Calculated properties

polar orthorhombic (Pca21) Hf0.5Zr0.5O2 with La on 6.25% of the cation sites and Ta on 6.25% of the cation sites (clamped to the polar phase's (001) plane at -2% biaxial strain, in its own lowest orientation, one quasi-random Hf14Zr14La2Ta2O64 cell) was studied in r2SCAN+rVV10, where its effective coordination number of La equals 6.8, its mean bond length of La equals 2.366 Å, its effective coordination number of Hf equals 6.7, its mean bond length of Hf equals 2.132 Å, its effective coordination number of Zr equals 6.7 and its mean bond length of Zr equals 2.145 Å.
Within r2SCAN+rVV10, (La, Al) co-substituted perovskite BaTiO3 (6 La on Ba sites and 6 Al on Ti sites per 8 formula units) (one quasi-random cell, stress-free, space group Ama2) (remark: not checked against measurements) is found to have an effective coordination number of La of 11.4, a largest displacement of La from its ideal site of 0.10 Å, a mean bond length of Al of 1.918 Å, a shortest bond of Al of 1.897 Å, an effective coordination number of Al of 6 and a largest displacement of Al from its ideal site of 0.02 Å.